First-principles data

* oxidation of the Si-H bond in the SiGe cluster model SiH(GeH₃)₂-H by aqueous peracetic acid, oxidation in a single elementary step, 1 molar etchant, 3 more waters included explicitly: ωB97M-V/C-PCM//B3LYP-D4 (remark: this method missed its lab check) Gibbs energy of the reactant complex relative to the separated reactants (25 °C) 37.6 kJ/mol, Gibbs energy of the product complex relative to the separated reactants (25 °C) -381.2 kJ/mol
* bixbyite indium(III) oxide, Ga replacing In, q = 0, In site (6 × O, 2.18 Å): DFT-r2SCAN (remark: such values missed their lab check) initial-state O 1s binding-energy shift from the perfect crystal (mean over 5 atoms 2.0 Å from the defect's centre) -0.05 eV, initial-state O 1s binding-energy shift from the perfect crystal (one atom 2.1 Å from the defect's centre) -0.05 eV, initial-state O 1s binding-energy shift from the perfect crystal (mean over 5 atoms 4.1 Å from the defect's centre) 0.05 eV
* amorphous In-Ga-Zn oxide (In:Ga:Zn = 1:3:2), O atom (neighbours Ga at 1.86 Å (which has 4 O), Zn at 1.97 Å (4 O), In at 2.14 Å (5 O); 2.59 Å from the defect) at an O vacancy holding two H (charge 0; as two H on metals; the missing O was bonded to 1 In, 1 Ga and 2 Zn; nearest metals Zn at 1.7 Å, Ga at 1.9 Å, Zn at 2.3 Å, In at 2.4 Å and Zn at 3.5 Å): LAK on r²SCAN geometries (remark: such values missed their lab check; a learned potential made the glass) quadrupole coupling C_Q of ¹⁷O 5.15 MHz, field-gradient asymmetry η 0.75
* gas-phase dissociative electron attachment e⁻ + Mg(OMe)2 → Mg(OMe)⁻ + OCH3: r²SCAN-D4//ωB97X-D3(BJ) (remark: not checked against measurements) thermochemical threshold energy at 0 K 2.67 eV